DFT results

formula	space group	system	functional	remark	ΔE_B(Y 3d) relative to Y_Hf (q = -1) [eV]	Y 3d initial-state CLS vs. Y_Hf (q = -1) [eV]	core-hole screening contribution to the Y 3d binding-energy shift with respect to substitutional Y_Hf with charge -1 [eV]
ordered Hf0.5Zr0.5O2	Pc	substitutional Y on the Zr site neighboring substitutional W on the Hf site, polar orthorhombic phase, Hf and Zr in alternate (001) planes, charge +1, atom: Y with 8 O at 2.21 to 3.00 Å, part of the defect	r2SCAN ΔSCF	such values missed their lab check, which had only other elements	0.49	0.49	0.00